Calculated properties

r²SCAN gives the (112) surface of Ti5Re3OsPd in P4/mmm a vacuum work function of 3.94 eV.
r²SCAN predicts that a (012)-oriented surface of IrPt3Pb4 in P21/m has a vacuum work function of 4.15 eV.
r2SCAN+rVV10 gives a (103)-oriented surface of CaY2O2 in I4/mmm a vacuum work function of 2.99 eV.
r²SCAN predicts that a (0001)-oriented surface of Sm5ZrN6 in P63/mmc has a vacuum work function of 3.47 eV.
r²SCAN predicts that a (001)-oriented surface of MnPd2 in Pnma has a vacuum work function of 4.21 eV.
r2SCAN+rVV10 gives a (100)-oriented surface of V7Te10 in P-1 a vacuum work function of 5.03 eV.
r²SCAN gives a (0001)-oriented surface of Hf3Hg4C2 in P-3m1 a vacuum work function of 4.36 eV.
r²SCAN gives the (112) surface of ZrMnAl in Cmcm a vacuum work function of 3.60 eV.